Calculated properties

DFT (PBEsol) gives the (001) surface of ScPtAl (Pnma) (7.5 Å thin film) a computed VBM–CBM gap of 0.00 eV.
DFT (LDA) predicts that the (101) surface of Ba9In4 (I4/m) (5.4 Å film) has a computed VBM–CBM gap of 0.00 eV.
optB88-vdW predicts that the (311) surface of gamma′-TaCo3 (5.4 Å thin film) has a computed VBM–CBM gap of 0.00 eV.
hybrid DFT (HSE06) predicts that a slab model of the (10-10) surface of MoVC2 (~10 Å thick, outermost C replaced by Si) has a computed VBM–CBM gap of 0.00 eV.
hybrid DFT (HSE06) predicts that ThAu2Si2 (I4/mmm) has a computed VBM–CBM gap of 0.00 eV.
DFT (r2SCAN) predicts that the (010) surface of Au5Cu (Cmmm) (12.2 Å thin film) has a computed VBM–CBM gap of 0.00 eV.
DFT (r2SCAN) predicts that the (10-11) surface of AlB2-type ScB2 (12.8 Å thin film) has a computed VBM–CBM gap of 0.00 eV. When bulk ScB2 (P6/mmm) is measured, the band gap is 0 eV (a metal, no gap).
hybrid DFT (HSE06) gives Ag2Al2S3O (C2) a computed VBM–CBM gap of 2.99 eV.
PBEsol+DMFT predicts that Ni2Cu4SnSb7 (Pm) has a computed VBM–CBM gap of 0.00 eV.
B3LYP predicts that Ga2Al3BSb4As2 (Cm) has a computed VBM–CBM gap of 1.25 eV.
hybrid DFT (HSE06) gives Mn8Si (I4/mmm) a computed VBM–CBM gap of 0.00 eV.
DFT (r2SCAN) gives CaMg4Au2 (P42/mnm) a computed VBM–CBM gap of 0.00 eV.